First-principles data

Q: What does MVS give for C₂₀H₁₇ClN₂O₄ (P1) (under 4.5 GPa) (remark: doubtful)?
A: The hole effective mass (harmonic mean over directions) is 2.291 m_e.

Q: What does HSE06 give for SrPb2Br6 (R-3m) (on the lattice of CaPb2Br6) (remark: doubtful)?
A: The hole effective mass (harmonic mean over directions) is 2.071 m_e.

Q: What does TASK give for BaSrCl4 (P4/mmm) (+2.4% biaxial strain in the (110) plane, other dimensions held)?
A: The hole effective mass (harmonic mean over directions) is 1.292 m_e.

Task: estimate the PBEsol result for ScAg₂BiS₄ (P2/m).
Answer: hole effective mass (harmonic mean over directions) 0.198 m_e, Voigt–Reuss–Hill shear modulus 18.95 GPa, Young's modulus (Voigt–Reuss–Hill average) 52.61 GPa, median ħω of optical transitions 3.046 eV and Poisson's ratio (Hill) 0.388